Calculated properties

reaction Cu(acac)2(g) + 2 Al(CH3)3(g) → Cu(s) + 2 Al(acac)(CH3)2(g) + 2 CH3(g), acac: acetylacetonate by ωB97M-V with measured sublimation enthalpies (remark: this method missed its lab check) -> reaction enthalpy at 298 K -1.67 eV
the reaction 1/2 [RuCl2(CO)3]2(g) + 2/3 AlH3(N(CH3)3)(g) → Ru(s) + 2/3 AlCl3(g) + 2/3 N(CH3)3(g) + 3 CO(g) + H2(g) by CCSD(T) with measured sublimation enthalpies -> reaction enthalpy at 298 K 0.08 eV